- MgAl2O4 (Cmcm): HSE06@PBE theoretical band gap 7.10 eV
- NiClBr, 2D sheet: r2SCAN meta-GGA theoretical band gap 1.90 eV
- tetragonal LaAgOS (lanthanum silver oxysulfide) (No. 129): revPBE theoretical band gap 1.40 eV
- rhombohedral AlB₂N₃ (No. 155): DFT (PBEsol) theoretical band gap 0.83 eV